Calculated properties

Task: estimate the GGA-PBEsol result for tetragonal AlHfSc (P4/nmm).
Answer: density of electronic states g(E) within roughly 0.2 eV on either side of the Fermi level 0.891 states/eV per atom, Voigt–Reuss–Hill shear modulus 22.96 GPa, E_VRH 62.72 GPa, c11 100.4 GPa, c12 77.13 GPa and c13 46.92 GPa